Simulation summary

- SrI2 (strontium diiodide) (C2/m): r2SCAN meta-GGA density 3.22 g/cm³, energy above competing phases 13 meV/atom, cohesive energy 3.38 eV/atom; vs experiment: SrI2 (Pbca): density 4.55 g/cm³, cohesive energy 3.23 eV per atom (heats of formation)
- ZrNb2H4 (Fd-3m): r2SCAN meta-GGA density 6.50 g/cm³, cohesive energy 4.33 eV/atom, states at Fermi level 0.541 per eV per atom
- SbBr3Cl6 (C2): r2SCAN+D4 density 2.49 g/cm³, energy above competing phases 43 meV/atom
- InCrF5 (P-1): r2SCAN+U+rVV10 density 4.33 g/cm³, energy above competing phases 89 meV/atom
- InNbO3 (R3): r2SCAN meta-GGA density 5.66 g/cm³, energy above competing phases 57 meV/atom, cohesive energy 5.77 eV/atom
- Cs2InBr5 (Cmcm): r2SCAN+rVV10 density 4.11 g/cm³, energy above competing phases 21 meV/atom, cohesive energy 3.04 eV/atom
- Ba2LaBiO6 (C2/m): r2SCAN meta-GGA density 7.00 g/cm³, energy above competing phases -65 meV/atom, cohesive energy 5.33 eV/atom
- UO2(SeO3) (uranyl selenite) (P21/m): r2SCAN+rVV10 density 6.36 g/cm³, energy above competing phases -28 meV/atom, cohesive energy 5.51 eV/atom
- CaCu3Ni4O12 (Im-3): r2SCAN meta-GGA density 6.04 g/cm³, energy above competing phases 6 meV/atom, cohesive energy 4.47 eV/atom, states at Fermi level 0.14 per eV per atom
- SrNiBN (P4/nmm): DFT (PBE) density 5.31 g/cm³, energy above competing phases 14 meV/atom, cohesive energy 5.21 eV/atom, states at Fermi level 0.10 per eV per atom
- Ca3Fe4O9 (C2/m): r2SCAN+U density 4.46 g/cm³, energy above competing phases 51 meV/atom
- Tl2LuYO4 (P3m1): r2SCAN meta-GGA density 8.86 g/cm³, energy above competing phases 42 meV/atom, cohesive energy 5.62 eV/atom
- MnGaIr2O5F3 (Pmn21): r2SCAN meta-GGA density 8.06 g/cm³, energy above competing phases 48 meV/atom, cohesive energy 4.87 eV/atom, states at Fermi level 0.23 per eV per atom
- Rb2AgRuCl6 (C2/m): r2SCAN+rVV10 density 3.73 g/cm³, energy above competing phases 25 meV/atom, cohesive energy 3.35 eV/atom
- Cs3Bi2Cl6F3 (P-3m1): r2SCAN+rVV10 density 4.57 g/cm³, energy above competing phases 46 meV/atom, cohesive energy 3.41 eV/atom
- MgHfTe3 (Fddd): r2SCAN+rVV10 density 6.59 g/cm³, energy above competing phases 114 meV/atom, cohesive energy 4.09 eV/atom